Calculated properties

thermal ALD of ruthenium on Ru(0001) with [RuCl2(CO)3]2 as the precursor and H2 as the co-reactant, doses: 10 Pa for 2 s then 100 Pa for 10 s, with 5 s purges by a mean-field microkinetic model on r2SCAN+rVV10//rev-vdW-DF2 (worse than guessing on published processes) (remark: this model missed its lab check; the model has no sink for the precursor's carbon, so any that stays limits growth; no growth of Ru; that may be false, as this functional puts deposition too far uphill) -> net Ru growth per cycle (100 °C) 0.00 atoms/nm²
extra Mo atom in organosilicate glass (SiCOH) with one methyl group to three Si, net charge +2, Fermi energy at midgap, cell average over ground-state sites by r2SCAN+rVV10 on r2SCAN geometries (remark: not checked against measurements; the glass is a bond-switching model) -> solution energy (against bulk Mo) 5.54 eV, solution energy (against a free Mo atom) -0.45 eV
methylated a-SiO2 representing SiOCH, with surface densities of 2.8 nm⁻² for Si-CH3 and 1.4 nm⁻² for OH, bis(cyclopentadienyl)cobalt adsorbed on a full inhibitor layer of (dimethylamino)trimethylsilane (bound by SiMe3(NMe2) + H* → SiC3H9* + C2H7N; 0.7 per nm²), 1.45 nm² of surface per supercell by transition-state theory on rev-vdW-DF2//r2SCAN+rVV10 (remark: not checked against measurements; one patch of a glass that a learned potential made; the slab may have a lower form; with estimated vibrations) -> Arrhenius activation energy of molecular desorption (250 °C) 0.44 eV, log10 of the rate constant of molecular desorption in s⁻¹ (150 °C) 10.9, log10 of the rate constant of molecular desorption in s⁻¹ (250 °C) 11.9, log10 of the rate constant of molecular desorption in s⁻¹ (350 °C) 12.6
gaseous Fe(C6H6)⁻, quartet, anion of: (benzene)iron by PBE0-D3(BJ)//ωB97X-D3(BJ) (remark: the doublet is spin-contaminated, so the true gap may differ much; a ground state's spin is unsure) -> electronic energy of the doublet relative to the quartet 0.26 eV